Simulation summary

ZrTa [P4/nmm] | r2SCAN | DOS at the Fermi level (SOC included): 1.24 per eV per atom | spin-orbit-corrected cohesive energy E_coh: 6.45 eV atom⁻¹
Hf3Ir2Ga3 [P-62m] | r2SCAN | DOS at the Fermi level (SOC included): 0.33 per eV per atom
CoPtAsO6 [P-31c] | r²SCAN+U | DOS at the Fermi level (SOC included): 0.42 per eV per atom
Ir3CuZn4 [I4/mmm] | r2SCAN | DOS at the Fermi level (SOC included): 0.36 per eV per atom | spin-orbit-corrected cohesive energy E_coh: 3.81 eV atom⁻¹
Hf3Cu8 [Pnma] | r2SCAN | DOS at the Fermi level (SOC included): 0.57 per eV per atom | spin-orbit-corrected cohesive energy E_coh: 4.65 eV atom⁻¹
Co4Ni4Ir [I4/mmm] | r2SCAN | DOS at the Fermi level (SOC included): 1.02 per eV per atom | spin-orbit-corrected cohesive energy E_coh: 4.79 eV atom⁻¹
Hf2Cr3Fe [C2/m] | r2SCAN | DOS at the Fermi level (SOC included): 0.58 per eV per atom | spin-orbit-corrected cohesive energy E_coh: 4.48 eV atom⁻¹
CuPtAsSe2 [Cmc2_1] | r2SCAN | DOS at the Fermi level (SOC included): 0.09 per eV per atom
V4WRu5 [P4/mmm] | r2SCAN | DOS at the Fermi level (SOC included): 0.97 per eV per atom | spin-orbit-corrected cohesive energy E_coh: 5.88 eV atom⁻¹
ordered Hf0.75Zr0.25Rh [R-3m] | r2SCAN | DOS at the Fermi level (SOC included): 0.79 per eV per atom | spin-orbit-corrected cohesive energy E_coh: 6.46 eV atom⁻¹
Ti2InSn [P4/mmm] | r2SCAN | DOS at the Fermi level (SOC included): 0.47 per eV per atom
Pd3Pt3In2 [Pmmm] | r2SCAN | DOS at the Fermi level (SOC included): 0.76 per eV per atom
LaPd3PtB [P6/mmm] | r2SCAN | DOS at the Fermi level (SOC included): 0.30 per eV per atom
Ni2CuAu [I-4m2] | r2SCAN | DOS at the Fermi level (SOC included): 1.07 per eV per atom
Rh2Pt5 [C2/m] | r2SCAN | DOS at the Fermi level (SOC included): 1.28 per eV per atom | spin-orbit-corrected cohesive energy E_coh: 5.20 eV atom⁻¹
Ti5Sb [P-62m] | r2SCAN | DOS at the Fermi level (SOC included): 1.00 per eV per atom
RuIr4Ga5 [P4/mmm] | r2SCAN | DOS at the Fermi level (SOC included): 0.18 per eV per atom
La14CSb8O7 [P4bm] | r²SCAN+rVV10 | DOS at the Fermi level (SOC included): 0.12 per eV per atom
Sr6PtAg2 [P2_1/c] | r2SCAN | DOS at the Fermi level (SOC included): 0.62 per eV per atom
Ba2AsTe4 [P2_1/m] | r²SCAN+rVV10 | DOS at the Fermi level (SOC included): 0.17 per eV per atom
Hf2IrAl3 [P63/mmc] | r2SCAN | DOS at the Fermi level (SOC included): 0.58 per eV per atom | spin-orbit-corrected cohesive energy E_coh: 5.66 eV atom⁻¹
NbV2W [P4/mmm] | r2SCAN | DOS at the Fermi level (SOC included): 1.15 per eV per atom | spin-orbit-corrected cohesive energy E_coh: 5.81 eV atom⁻¹
CaAgAu2 [Pmmn] | r2SCAN | DOS at the Fermi level (SOC included): 0.28 per eV per atom
VTeSe4 [C2/m] | r²SCAN+rVV10 | DOS at the Fermi level (SOC included): 0.18 per eV per atom